an independent-particle absorption spectrum (r2SCAN, shifted to HSE06's gap) gives sodium lanthanum tungstate (space group I-4) (gap: HSE06, wavelength: 589, thickness: 500) a theoretical height of the onset of absorption above the band gap of 0.11 eV, a spread of the onset of absorption between polarisations of 0.09 eV, an absorption coefficient at 589 nm of 0.00 per μm, a limiting solar efficiency of a film 500 nm thick of 0.0 %, a refractive index at 589 nm of 2.01 and a birefringence at 589 nm of 0.038. In experiments on NaLaW2O8 (I41/a), the refractive index is 1.95 (single crystal, approximate, 1% Nd-doped laser crystal).
an independent-particle absorption spectrum (r2SCAN, shifted to HSE06's gap) predicts that cadmium selenite (space group Pnma) (gap: HSE06, wavelength: 589, thickness: 500) has a theoretical height of the onset of absorption above the band gap of 0.53 eV, a spread of the onset of absorption between polarisations of 0.09 eV, an absorption coefficient at 589 nm of 0.00 per μm, a limiting solar efficiency of a film 500 nm thick of 0.0 %, a refractive index at 589 nm of 2.01 and a birefringence at 589 nm of 0.136.
an independent-particle absorption spectrum (r2SCAN, shifted to HSE06's gap) predicts that SrHgO₂ (space group C2/c) (gap: HSE06, wavelength: 589, thickness: 500) has a theoretical height of the onset of absorption above the band gap of 0.56 eV, a spread of the onset of absorption between polarisations of 0.13 eV, an absorption coefficient at 589 nm of 0.00 per μm, a limiting solar efficiency of a film 500 nm thick of 0.0 %, a refractive index at 589 nm of 1.99 and a birefringence at 589 nm of 0.268.
an independent-particle absorption spectrum (r2SCAN, shifted to HSE06's gap) gives strontium hydride (space group Fm-3m) (gap: HSE06, wavelength: 589, thickness: 500) a theoretical height of the onset of absorption above the band gap of 2.26 eV, a spread of the onset of absorption between polarisations of 0.00 eV, an absorption coefficient at 589 nm of 0.00 per μm, a limiting solar efficiency of a film 500 nm thick of 0.0 %, a refractive index at 589 nm of 1.83 and a birefringence at 589 nm of 0.000.
r²SCAN gives cobalt antimony sulfide (space group P2₁3) (gap: own, wavelength: 589, thickness: 500) a theoretical height of the onset of absorption above the band gap of 0.20 eV, a theoretical Kane energy of the transition across the least direct gap of 0.14 eV, a spread of the onset of absorption between polarisations of 0.00 eV, an absorption coefficient at 589 nm of 42.01 per μm, a limiting solar efficiency of a film 500 nm thick of 22.9 % and a refractive index at 589 nm of 4.66.
an independent-particle absorption spectrum (r2SCAN+rVV10, shifted to HSE06's gap) predicts that Cs₂LiAlSb₂ (space group Ibam) (gap: HSE06, wavelength: 589, thickness: 500) has a theoretical height of the onset of absorption above the band gap of 0.38 eV, a spread of the onset of absorption between polarisations of 0.28 eV, an absorption coefficient at 589 nm of 3.83 per μm, a limiting solar efficiency of a film 500 nm thick of 19.6 %, a refractive index at 589 nm of 3.36 and a birefringence at 589 nm of 0.515.
an independent-particle absorption spectrum (r2SCAN, shifted to HSE06's gap) predicts that Ba₃TaVO₈ (space group P-3) (gap: HSE06, wavelength: 589, thickness: 500) has a theoretical height of the onset of absorption above the band gap of 0.40 eV, a refractive index at 589 nm of 2.05 and a birefringence at 589 nm of 0.015.
an independent-particle absorption spectrum (r2SCAN+rVV10, shifted to HSE06's gap) gives cubic aluminum antimonide (gap: HSE06, wavelength: 589, thickness: 500) a theoretical height of the onset of absorption above the band gap of 0.61 eV, a refractive index at 589 nm of 3.69 and a birefringence at 589 nm of 0.000. Experiment gives it a refractive index of 3.18.
an independent-particle absorption spectrum (r2SCAN+rVV10, shifted to HSE06's gap) predicts that Li3CaVN3 (space group C2/m) (gap: HSE06, wavelength: 589, thickness: 500) has a theoretical height of the onset of absorption above the band gap of 0.01 eV, a spread of the onset of absorption between polarisations of 0.29 eV, an absorption coefficient at 589 nm of 8.47 per μm, a limiting solar efficiency of a film 500 nm thick of 33.0 %, a refractive index at 589 nm of 2.82 and a birefringence at 589 nm of 0.541.
an independent-particle absorption spectrum (r2SCAN, shifted to HSE06's gap) predicts that ZnPdTeO₆ (space group P312) (gap: HSE06, wavelength: 589, thickness: 500) has a theoretical height of the onset of absorption above the band gap of 0.36 eV, a spread of the onset of absorption between polarisations of 0.11 eV, an absorption coefficient at 589 nm of 0.00 per μm, a limiting solar efficiency of a film 500 nm thick of 1.3 %, a refractive index at 589 nm of 2.45 and a birefringence at 589 nm of 0.292.
an independent-particle absorption spectrum (r2SCAN, shifted to HSE06's gap) predicts that RbKO (space group P4/nmm) (gap: HSE06, wavelength: 589, thickness: 500) has a theoretical height of the onset of absorption above the band gap of 0.44 eV, a spread of the onset of absorption between polarisations of 0.04 eV, an absorption coefficient at 589 nm of 0.00 per μm, a limiting solar efficiency of a film 500 nm thick of 0.7 %, a refractive index at 589 nm of 1.80 and a birefringence at 589 nm of 0.040.
an independent-particle absorption spectrum (r2SCAN, shifted to HSE06's gap) gives B4 magnesium sulphide (gap: HSE06, wavelength: 589, thickness: 500) a theoretical height of the onset of absorption above the band gap of 0.09 eV, a spread of the onset of absorption between polarisations of 0.11 eV, an absorption coefficient at 589 nm of 0.00 per μm, a limiting solar efficiency of a film 500 nm thick of 0.0 %, a refractive index at 589 nm of 2.02 and a birefringence at 589 nm of 0.017. As measured, MgS (Fm-3m) has a refractive index of 2.268 (at 589 nm, 298 K).
an independent-particle absorption spectrum (r2SCAN+rVV10, shifted to G0W0's gap) gives Cs₂SiH₂Br₄ (space group I4/mmm) (gap: G0W0, wavelength: 589, thickness: 500) a theoretical height of the onset of absorption above the band gap of 0.64 eV, a refractive index at 589 nm of 1.64 and a birefringence at 589 nm of 0.088.
an independent-particle absorption spectrum (r2SCAN, shifted to HSE06's gap) gives CsNa2BP2 (space group I4/mmm) (gap: HSE06, wavelength: 589, thickness: 500) a theoretical height of the onset of absorption above the band gap of 0.23 eV, a spread of the onset of absorption between polarisations of 0.16 eV, an absorption coefficient at 589 nm of 0.00 per μm, a limiting solar efficiency of a film 500 nm thick of 5.2 %, a refractive index at 589 nm of 2.45 and a birefringence at 589 nm of 0.991.
an independent-particle absorption spectrum (r2SCAN+rVV10, shifted to HSE06's gap) gives chalcopyrite ZnSnP2 (space group I-42d) (gap: HSE06, wavelength: 589, thickness: 500) a theoretical height of the onset of absorption above the band gap of 0.04 eV, a refractive index at 589 nm of 3.66 and a birefringence at 589 nm of 0.030.
an independent-particle absorption spectrum (r2SCAN, shifted to G0W0's gap) predicts that LuMgScSe₄ (space group Imma) (gap: G0W0, wavelength: 450, thickness: 500) has a theoretical height of the onset of absorption above the band gap of 0.45 eV, a refractive index at 450 nm of 2.58 and a birefringence at 450 nm of 0.043.
an independent-particle absorption spectrum (r2SCAN, shifted to HSE06's gap) gives lithium perrhenate (space group P3₁21) (gap: HSE06, wavelength: 589, thickness: 500) a theoretical height of the onset of absorption above the band gap of 0.00 eV, a spread of the onset of absorption between polarisations of 0.00 eV, an absorption coefficient at 589 nm of 0.00 per μm, a limiting solar efficiency of a film 500 nm thick of 0.0 %, a refractive index at 589 nm of 1.80 and a birefringence at 589 nm of 0.008.
an independent-particle absorption spectrum (r2SCAN+U, shifted to HSE06's gap) predicts that NaMgFeF₆ (space group P-31c) (gap: HSE06, wavelength: 589, thickness: 500) has a theoretical height of the onset of absorption above the band gap of 0.02 eV, a spread of the onset of absorption between polarisations of 0.02 eV, an absorption coefficient at 589 nm of 0.00 per μm, a limiting solar efficiency of a film 500 nm thick of 0.0 % and a Abbe number of 50.5.
an independent-particle absorption spectrum (r2SCAN+U, shifted to HSE06's gap) gives bismuth manganite (space group C2/c) (gap: HSE06, wavelength: 589, thickness: 500) a theoretical height of the onset of absorption above the band gap of 0.08 eV, a refractive index at 589 nm of 2.98 and a birefringence at 589 nm of 0.289.
r2SCAN+U predicts that CrWCl₆ (space group P2/m) (gap: own, wavelength: 589, thickness: 500) has a theoretical height of the onset of absorption above the band gap of 1.10 eV, a theoretical Kane energy of the transition across the least direct gap of 0.00 eV, a spread of the onset of absorption between polarisations of 0.27 eV, an absorption coefficient at 589 nm of 0.08 per μm, a limiting solar efficiency of a film 500 nm thick of 3.7 % and a refractive index at 589 nm of 1.85.
an independent-particle absorption spectrum (r2SCAN+rVV10, shifted to HSE06's gap) gives Li₃GaP₂ (space group Cmce) (gap: HSE06, wavelength: 589, thickness: 500) a theoretical height of the onset of absorption above the band gap of 0.62 eV, a refractive index at 589 nm of 2.97 and a birefringence at 589 nm of 0.118.
an independent-particle absorption spectrum (r2SCAN+rVV10, shifted to HSE06's gap) predicts that In2TiBr6 (space group P4/mnc) (gap: HSE06, wavelength: 589, thickness: 500) has a theoretical height of the onset of absorption above the band gap of 0.35 eV, a refractive index at 589 nm of 3.40 and a birefringence at 589 nm of 0.164.
an independent-particle absorption spectrum (r2SCAN+rVV10, shifted to G0W0's gap) gives BaCdS₂ (space group Pnma) (gap: G0W0, wavelength: 589, thickness: 500) a theoretical height of the onset of absorption above the band gap of 0.20 eV, a refractive index at 589 nm of 2.39 and a birefringence at 589 nm of 0.018.
an independent-particle absorption spectrum (r2SCAN+rVV10, shifted to HSE06's gap) gives LuAlSe3 (space group Pnma) (gap: HSE06, wavelength: 589, thickness: 500) a theoretical height of the onset of absorption above the band gap of 0.31 eV, a refractive index at 589 nm of 2.48 and a birefringence at 589 nm of 0.094.
an independent-particle absorption spectrum (r2SCAN+rVV10, shifted to HSE06's gap) predicts that CsNaAg₂Te₂ (space group P-6m2) (gap: HSE06, wavelength: 589, thickness: 500) has a theoretical height of the onset of absorption above the band gap of 0.24 eV, a spread of the onset of absorption between polarisations of 1.06 eV, an absorption coefficient at 589 nm of 8.16 per μm, a limiting solar efficiency of a film 500 nm thick of 25.5 %, a refractive index at 589 nm of 2.84 and a birefringence at 589 nm of 0.495.
an independent-particle absorption spectrum (r2SCAN, shifted to HSE06's gap) gives λ-lanthanum borate (gap: HSE06, wavelength: 589, thickness: 500) a theoretical height of the onset of absorption above the band gap of 0.11 eV, a spread of the onset of absorption between polarisations of 0.18 eV, an absorption coefficient at 589 nm of 0.00 per μm, a limiting solar efficiency of a film 500 nm thick of 0.0 %, a refractive index at 589 nm of 1.85 and a birefringence at 589 nm of 0.074. In experiments on it, the refractive index is 1.8 (at 589 nm, least principal value).
an independent-particle absorption spectrum (r2SCAN, shifted to HSE06's gap) predicts that Ag₂PdCl₅ (space group P-1) (gap: HSE06, wavelength: 589, thickness: 500) has a theoretical height of the onset of absorption above the band gap of 0.06 eV, a spread of the onset of absorption between polarisations of 0.46 eV, an absorption coefficient at 589 nm of 29.04 per μm, a limiting solar efficiency of a film 500 nm thick of 20.1 % and a birefringence at 589 nm of 1.730.
an independent-particle absorption spectrum (r2SCAN+rVV10, shifted to HSE06's gap) gives AlSiTe₃ (space group R-3) (gap: HSE06, wavelength: 589, thickness: 500) a theoretical height of the onset of absorption above the band gap of 0.29 eV, a spread of the onset of absorption between polarisations of 0.08 eV, an absorption coefficient at 589 nm of 1.10 per μm, a limiting solar efficiency of a film 500 nm thick of 18.9 %, a refractive index at 589 nm of 3.83 and a birefringence at 589 nm of 0.871.
an independent-particle absorption spectrum (r2SCAN, shifted to HSE06's gap) gives Cs2NaMoF6 (space group Fm-3m) (gap: HSE06, wavelength: 589, thickness: 500) a theoretical height of the onset of absorption above the band gap of 0.10 eV, a spread of the onset of absorption between polarisations of 0.02 eV, an absorption coefficient at 589 nm of 0.00 per μm, a limiting solar efficiency of a film 500 nm thick of 0.0 %, a refractive index at 589 nm of 1.56 and a birefringence at 589 nm of 0.000.
an independent-particle absorption spectrum (r2SCAN+U, shifted to HSE06's gap) predicts that Li3FeNbO5 (space group Cm) (gap: HSE06, wavelength: 589, thickness: 500) has a theoretical height of the onset of absorption above the band gap of 1.01 eV, an absorption coefficient at 589 nm of 0.00 per μm, a limiting solar efficiency of a film 500 nm thick of 6.4 %, a refractive index at 589 nm of 2.20 and a birefringence at 589 nm of 0.144.
an independent-particle absorption spectrum (r2SCAN+rVV10, shifted to HSE06's gap) predicts that Ag₄(AsO₄)Cl (space group P2₁) (gap: HSE06, wavelength: 589, thickness: 500) has a theoretical height of the onset of absorption above the band gap of 0.32 eV, a spread of the onset of absorption between polarisations of 0.14 eV, an absorption coefficient at 589 nm of 1.79 per μm, a limiting solar efficiency of a film 500 nm thick of 19.3 %, a refractive index at 589 nm of 2.34 and a birefringence at 589 nm of 0.134.
an independent-particle absorption spectrum (r2SCAN+rVV10, shifted to G0W0's gap) predicts that rhombohedral perovskite cesium germanium trichloride (gap: G0W0, wavelength: 589, thickness: 500) has a theoretical height of the onset of absorption above the band gap of 0.01 eV, a refractive index at 589 nm of 1.99 and a birefringence at 589 nm of 0.039.